Simulation summary

| Crystal | Space group | Case | Functional | Result |
|---|---|---|---|---|
| ZrCuGeAs | #129 | (100)-oriented surface, film 9.2 angstroms in thickness | PBEsol | work function 4.53 eV |
| Zr5MoRh4 | P4/mmm | (101) surface, 12.9 Å film | HSE12s | density of states within about 0.2 eV of the Fermi level 0.658 states/eV per atom |
| In2AlN2P | #6 | substitutional As impurity at the P site (next to 4 In), 1/4 substitution | PBEsol | substitution energy 0.50 eV |
| Pb3SnSe4 | - | (110) film, about 12 Å thick ({100} on the underlying cubic axes), with Ge for the outermost Sn | r2SCAN | calculated band gap 1.18 eV |
| Co4Ni3 | #176 | - | PBEsol | density of states within about 0.4 eV of the Fermi level 1.034 states/eV per atom; spin polarisation near the Fermi level -63.00 %; shear modulus (Hill average) 111.3 GPa; Young's modulus (Hill average) 288.8 GPa; elastic constant C11 399.3 GPa; elastic constant C12 172.4 GPa |
| In2GeTe | #122 | (110)-oriented surface, film 9.0 angstroms in thickness | HISS | calculated smallest direct gap 1.538 eV |
| FeCo2Pt5Ni2 | #123 | substitutional Cu impurity at the Co site, 25% Cu-doped | r2SCAN+rVV10 | density of states within about 0.4 eV of the Fermi level 0.819 states/eV per atom; spin polarisation near the Fermi level -57.69 %; net spin moment of the cell 19.99 μB; largest spin moment on one atom 3.292 μB |
| SrMgCu2Ga2 | #164 | (11-20)-oriented surface, film 6.4 angstroms in thickness | HSE06 | calculated band gap 0.00 eV |
| Ca2ZnSi | #225 | - | r2SCAN | volume 23.5 Å³ per atom |
| Hf3Pd2NiGaAl2 | #38 | (010)-oriented surface, film 18.2 angstroms in thickness | HSE06 | calculated band gap 0.00 eV |
| Ti2Ga | #139 | substitutional Zr impurity at the Ti site, 1/18 substitution | r2SCAN | density of states within about 0.4 eV of the Fermi level 0.662 states/eV per atom |
| Zn6S5Se | #157 | (10-10)-oriented surface, film 11.4 angstroms in thickness | LDA | electron affinity 3.89 eV |